Crystal & Space group & Theory & Result \\
\hline
tetragonal LiHfAu & #129 & DFT-r2SCAN & unscreened free-carrier plasma energy ħω_p 4.65 eV; smallest principal value of unscreened ħω_p 4.16 eV; lowest plasmon energy 12.56 eV; α$_s$ (opaque sample) 44 %; luminous transmittance of a 10 nm thick film 20 %; bandwidth of hyperbolic dispersion 0.00 eV \\
rhombohedral La$_3$Co$_7$Al$_2$ & #166 & DFT-r2SCAN & distance between the nearest cobalt and aluminum atoms 2.45 Å; closest Co–Co contact distance 2.50 Å; distance between the nearest lanthanum and cobalt atoms 3.00 Å; distance between the nearest lanthanum and aluminum atoms 3.08 Å \\
monoclinic C$_{12}$H$_{10}$B$_2$N$_2$O$_2$ & #14 & r2SCAN+rVV10 & shear modulus G 6.0 GPa; modulus of elasticity in tension 15.9 GPa; Poisson ratio 0.32; ρ$_{calc}$ 1.47 g/cm3; bulk modulus under hydrostatic loading 13.7 GPa; universal anisotropy index A^U 2.6 \\
La4Ni3FeO12 & P-1 & r2SCAN+U & resistivity–mean free path product along the worst axis 38.3 ×10⁻¹⁶ Ω m²; transport spin polarisation 100 % \\
YTa2Fe9 & R-3m & DFT-r2SCAN & EFG V$_{zz}$ (Y) 3.99 ×10²¹ V/m²; asymmetry parameter η of the Y EFG tensor 0.00; EFG V$_{zz}$ (Ta) 4.58 ×10²¹ V/m²; asymmetry parameter η of the Ta EFG tensor 0.00; Ta NQCC (absolute value) 351 MHz; highest nuclear quadrupole resonance frequency of tantalum 75.2 MHz \\
trigonal CuNb$_4$C$_2$S$_4$ & #156 & r2SCAN+rVV10 & normalized first moment of the occupied S 3p projected density of states about E$_F$ -4.01 eV \\
tetragonal Sc$_2$FeGeC & #123 & DFT-r2SCAN & interband ε$_2$ at 0.5 eV 53; interband ε$_2$ at 0.75 eV 37; interband ε$_2$ at 1 eV 22; interband ε$_2$ at 1.25 eV 22; interband ε$_2$ at 1.5 eV 19; interband ε$_2$ at 2 eV 14 \\
hexagonal Y$_3$Ru$_3$Ge$_2$Si & #189 & DFT-r2SCAN & EFG V$_{zz}$ (Ge) 2.85 ×10²¹ V/m²; asymmetry parameter η of the Ge EFG tensor 0.00; Ge NQCC (absolute value) 13.5 MHz; highest nuclear quadrupole resonance frequency of germanium 2.25 MHz; EFG V$_{zz}$ (Si) -0.36 ×10²¹ V/m²; asymmetry parameter η of the Si EFG tensor 0.00 \\
Er2WO6 & P2/c & DFT-r2SCAN & formation energy from the elements -3.37 eV per atom \\
triclinic BaYMnSe$_4$ & #2 & r2SCAN+rVV10 & spacing between the uppermost valence band and the next one of like spin 0.06 eV \\
C15 GdRh$_2$ & - & DFT-r2SCAN & computed band gap E$_g$ 0.00 eV \\
monoclinic LaYW$_2$C$_3$ & #8 & DFT-r2SCAN & elastic modulus c$_{11}$ 278 GPa; elastic modulus c$_{12}$ 113 GPa; elastic modulus c$_{13}$ 117 GPa; elastic modulus c$_{22}$ 243 GPa; elastic modulus c$_{23}$ 71.9 GPa; elastic modulus c$_{33}$ 339 GPa \\
YNiNpO6 & P-31c & r2SCAN+U & net spin moment 0.00 μB/atom \\
tetragonal CaLa$_4$Zn$_5$ & #123 & DFT-r2SCAN & λ at the reflectance dip 630 nm; reflectivity at the dip 60 % \\
YbCmSe3 & Cmcm & r2SCAN+rVV10 & magnitude of the Yb spin magnetic moment with spin-orbit coupling 0.54 Bohr magnetons; Cm spin moment magnitude (with SOC) 6.59 Bohr magnetons; total m$_s$ (with SOC) 6.11 μB per formula unit \\
orthorhombic Al$_5$Sb$_3$Se$_3$ & #25 & DFT-HSE06 & computed band gap E$_g$ 1.39 eV \\
tetragonal La$_2$ScCu$_2$ & #127 & DFT-r2SCAN & CIELAB lightness L* 76; CIE 1976 a* coordinate 8; b* value 5; C*$_{ab}$ 9 \\
Ca5(PO4)3Br & P63/m & DFT-r2SCAN & effective mass of electrons 0.52 m_0 \\
rhombohedral Rb$_2$HgNp$_3$S$_8$ & #160 & r2SCAN+rVV10 & spacing between the uppermost valence band and the next one of like spin 0.01 eV \\
orthorhombic Ti$_5$Pd$_4$Zn & #47 & DFT-r2SCAN & distance between the nearest titanium and zinc atoms 2.77 Å; distance between the nearest titanium and palladium atoms 2.78 Å \\
monoclinic Cr$_3$RhP$_4$ & #6 & DFT-r2SCAN & mean Bader basin volume V$_{Bader}$ of Cr 9.7 Å³; mean Bader basin volume V$_{Bader}$ of Rh 14.7 Å³; mean Bader basin volume V$_{Bader}$ of P 16.5 Å³ \\
monoclinic PdAu$_8$In$_2$ & #12 & DFT-r2SCAN & CIELAB lightness L* 85; CIE 1976 a* coordinate 1; b* value 8; C*$_{ab}$ 8 \\
Rb2ZnBiH & P21/m & r2SCAN+rVV10 & mean atomic volume 32.6 Å³ per atom \\
KNa2AlO3 & Pnma & r2SCAN shifted to the HSE06 gap & n (E ∥ a, λ = 589 nm) 1.60; b-axis refractive index at 589 nm 1.61; c-axis refractive index at 589 nm 1.61 \\